HSE06 with spin–orbit coupling run on AlAs/ZnSe on Ge(110) (remark: this method failed a lab check: barrier for electrons) finished: conduction band offset ΔE_c (positive if lower in AlAs) = -0.171 eV
HSE06 with spin–orbit coupling run on junction between CdTe and MgTe, coherently strained to (001)-oriented CdTe finished: conduction band offset ΔE_c (positive if lower in CdTe) = 1.01 eV, valence band offset ΔE_v (positive if lower in MgTe) = 0.661 eV, calculated band gap of CdTe = 1.27 eV, calculated band gap of MgTe = 2.93 eV
HSE06 with spin–orbit coupling run on Zn0.8125Cd0.1875Se0.8125Te0.1875/MgSe on InP(001) finished: conduction band offset ΔE_c (positive if lower in Zn₀.₈₁₂₅Cd₀.₁₈₇₅Se₀.₈₁₂₅Te₀.₁₈₇₅) = 0.579 eV, valence band offset ΔE_v (positive if lower in MgSe) = 1.17 eV, calculated band gap of Zn₀.₈₁₂₅Cd₀.₁₈₇₅Se₀.₈₁₂₅Te₀.₁₈₇₅ = 1.78 eV, calculated band gap of MgSe = 3.52 eV
HSE06 with spin–orbit coupling run on junction between InP and In₀.₂₅Al₀.₇₅As, coherently strained to (110)-oriented InP finished: conduction band offset ΔE_c (positive if lower in InP) = 0.471 eV, valence band offset ΔE_v (positive if lower in In₀.₂₅Al₀.₇₅As) = -0.143 eV, calculated band gap of InP = 1.38 eV, calculated band gap of In₀.₂₅Al₀.₇₅As = 1.71 eV
HSE06 with spin–orbit coupling run on Si0.875Sn0.125/Si0.25Ge0.75 on Si0.25Ge0.75(001) finished: conduction band offset ΔE_c (positive if lower in Si₀.₈₇₅Sn₀.₁₂₅) = 0.406 eV, valence band offset ΔE_v (positive if lower in Si₀.₂₅Ge₀.₇₅) = -0.250 eV, calculated band gap of Si₀.₈₇₅Sn₀.₁₂₅ = 0.768 eV, calculated band gap of Si₀.₂₅Ge₀.₇₅ = 0.925 eV
HSE06 with spin–orbit coupling run on Al0.3125Ga0.6875As0.1875Sb0.8125/GaAs0.375Sb0.625 on InAs(001) finished: conduction band offset ΔE_c (positive if lower in Al₀.₃₁₂₅Ga₀.₆₈₇₅As₀.₁₈₇₅Sb₀.₈₁₂₅) = -0.422 eV, valence band offset ΔE_v (positive if lower in GaAs₀.₃₇₅Sb₀.₆₂₅) = -0.119 eV, calculated band gap of Al₀.₃₁₂₅Ga₀.₆₈₇₅As₀.₁₈₇₅Sb₀.₈₁₂₅ = 0.852 eV, calculated band gap of GaAs₀.₃₇₅Sb₀.₆₂₅ = 0.310 eV
HSE06 with spin–orbit coupling run on junction between In₀.₈₇₅Ga₀.₁₂₅As and In₀.₈₁₂₅Al₀.₁₈₇₅As₀.₁₂₅P₀.₈₇₅, coherently strained to (001)-oriented In₀.₈₇₅Al₀.₁₂₅As finished: conduction band offset ΔE_c (positive if lower in In₀.₈₇₅Ga₀.₁₂₅As) = 0.640 eV, valence band offset ΔE_v (positive if lower in In₀.₈₁₂₅Al₀.₁₈₇₅As₀.₁₂₅P₀.₈₇₅) = 0.288 eV, calculated band gap of In₀.₈₇₅Ga₀.₁₂₅As = 0.338 eV, calculated band gap of In₀.₈₁₂₅Al₀.₁₈₇₅As₀.₁₂₅P₀.₈₇₅ = 1.27 eV
HSE06 with spin–orbit coupling run on junction between Si₀.₃₄₃₇₅Ge₀.₆₅₆₂₅ and Si₀.₉₀₆₂₅Ge₀.₀₉₃₇₅, coherently strained to (001)-oriented Si₀.₆₂₅Ge₀.₃₇₅ finished: conduction band offset ΔE_c (positive if lower in Si₀.₃₄₃₇₅Ge₀.₆₅₆₂₅) = -0.399 eV, valence band offset ΔE_v (positive if lower in Si₀.₉₀₆₂₅Ge₀.₀₉₃₇₅) = 0.451 eV, calculated band gap of Si₀.₃₄₃₇₅Ge₀.₆₅₆₂₅ = 0.851 eV, calculated band gap of Si₀.₉₀₆₂₅Ge₀.₀₉₃₇₅ = 0.902 eV